- SiC (Pbca, #61): hybrid DFT (HSE06) magnetic moment per atom 0.00 Bohr magnetons per atom